Compound  Space group  System  Theory  Result
AlLu3SrSiO9  P21/c  -  HSE06  calculated band gap 5.83 eV
Ti2AlB2N2  R-3m  spin-orbit: if heavy  phonons alone in r2SCAN, at 300 K  r2SCAN electron-phonon resistivity at 300 K, SOC-corrected where applicable 12.93 μΩ cm; electronic mean free path ℓ at T = 300 K from r²SCAN, with any spin–orbit coupling correction included 13.0 nm
MgNi3O7  R-3  temperature: 300  r2SCAN  c-axis κ_lat at 300 K from first-principles Boltzmann transport (r²SCAN) 6.70 W/(m K)
Mo3Mg2O8  P63mc  temperature: 300  Boltzmann equation in PET-MAD, on a structure that the potential relaxed and DFT didn't  directionally averaged lattice contribution to the thermal conductivity at 300 K (MLFF + BTE) 16.21 W/(m K); κph at 300 K along the most thermally conductive direction, from the BTE using a machine learning potential (MLP) 19.61 W/(m K); lattice thermal conductivity along the least conductive direction at 300 K (BTE, machine-learned potential) 9.42 W/(m K); κph anisotropy ratio (max/min, 300 K, MLFF + BTE) 2.08; average lattice thermal conductivity without isotope scattering at 300 K from the Boltzmann transport equation with a machine-learned interatomic potential 16.93 W/(m K); mode-averaged relative phonon linewidth ⟨Γ/ω⟩ (MLFF + BTE, 300 K) 1.00 %